First-principles data

LDA run on trirutile MgBi₂O₆, Cl_O defect (site 2 of 2), 1 in 24 finished: theoretical occupied-unoccupied gap = 0.000 eV
DD-r2SCANH run on Ag1 C2 Cs1 [P4₂/mmc, no. 131], Hᵢ⁰ defect, 32-atom cell finished: theoretical occupied-unoccupied gap = 2.556 eV, cell spin magnetic moment = 1 μ_B, maximum local spin moment = 0.252 μ_B
LDA run on MgZnBi, Sb substituting for Bi in a sheet, 1 in 8 finished: theoretical occupied-unoccupied gap = 0.000 eV
PBEsol+U+D3(BJ)-ATM run on H2 O4 U1 [Cmce, no. 64], Np_U defect, 1 in 8 finished: theoretical occupied-unoccupied gap = 2.309 eV
SOGGA run on ordered HgSe₀.₅Te₀.₅ [R3m, no. 160], Li_Hg defect (site 1 of 8), 12.5% Li finished: theoretical occupied-unoccupied gap = 0.000 eV
r2SCAN+rVV10 run on Ag2 Fe1 Se4 Sn1 [Pmn2₁, no. 31], Pb_Sn defect, 1 in 4 finished: theoretical occupied-unoccupied gap = 0.000 eV
PBEsol run on Ge5Si7 [Pmm2], Sn substituting for Ge (site 4 of 5), 20% Sn finished: theoretical occupied-unoccupied gap = 0.080 eV
HSE06 run on As2 Ga1 In3 P2 [R3m, no. 160], Ge_As defect (site 3 of 4), 1 in 12 finished: theoretical occupied-unoccupied gap = 0.000 eV